Calculated properties

PET-OMAD-S (machine-learned potential) gives an ultrathin sheet of B2CTe (remark: doubtful: it includes the strain energy of another functional's geometry) an E_f of 0.8 eV/atom.
PW91 predicts that Fe2Pt4CuNi (space group P4/mmm) (1 + 1 superlattice) (remark: not the ground state; doubtful: it includes the strain energy of another functional's geometry) has an E_f of -0.2 eV/atom.
PET-MAD-S 1.6 (machine-learned potential) predicts that B4MoW (space group P-3m1, trigonal) (superlattice with 4/4 periodicity) has an E_f of -0.4 eV/atom.
r2SCAN meta-GGA gives GeTiZr (space group Cmcm, orthorhombic) an E_f of -0.7 eV/atom.
DFT-LDA predicts that As2BaPt2Sr (space group P-6m2, hexagonal) (superlattice with 2/2 periodicity) has an E_f of -1.0 eV/atom.
PET-OMat-S (machine-learned potential) gives BCo (space group Cmcm, orthorhombic) an E_f of -0.4 eV/atom.
DFT (PBE) predicts that MgPb2Te4Zn (space group Cm, monoclinic) has an E_f of -0.5 eV/atom.
PET-MAD-S 1.6 (machine-learned potential) gives GeSn3 (space group P-4m2, tetragonal) an E_f of 0.0 eV/atom.